Computed values

| Formula | Space group | System | Method | Remark | Result |
|---|---|---|---|---|---|
| TiNi5Cu2 | I4/mmm, #139 | - | HSE06 | - | calculated E_gap 0.00 eV |
| Y5Rh2Pt | Fmmm, #69 | Y_Rh^{0}, vs. pure elements, 32 atoms/cell | PET-MAD-S 1.6 (machine-learned potential) | doubtful: it relaxed to a cell whose proportions differ from the given one's by over 8% | formation energy 4.00 eV |